the Si⁰→Si¹⁺→O hop of sulfur at the (110)-oriented Si/SiO2 interface (structural model D, entry no. 57, Si–Si = 2.41 Å, Si–O–Si = 152°) was studied in HSE06 (CP2K, on a learned potential's structure, mesh: 2), where its reaction energy ΔE for the diffusion step equals 2.69 eV and its migration energy equals 3.31 eV.
Within r²SCAN (VASP, on a learned potential's structure), O-to-O hopping of Ge around Si⁴⁺ in model A of the Si(110)–SiO2 interface (site 8, Si–O–Si = 129° and 153°) is found to have a reaction energy ΔE for the diffusion step of -0.165 eV and a migration energy of 0.501 eV.
P hopping along O-Ge(for Si⁴⁺)-O at a Si(001)/SiO2 interface, model A (around 31: Si-O-Si 161° and 148°) was studied in PET-MAD (a learned potential), where its reaction energy ΔE for the diffusion step equals -0.560 eV and its migration energy equals 0.879 eV.
Pd hopping along Ge(for Si⁰)-Si³⁺-CH2(for O) at a Si(111)/SiO2 interface, model A (entry 45: Si-Si 2.36 Å, Si-O-Si 141°) was studied in PET-MAD (a learned potential), where its reaction energy ΔE for the diffusion step equals 1.07 eV and its migration energy equals 1.08 eV.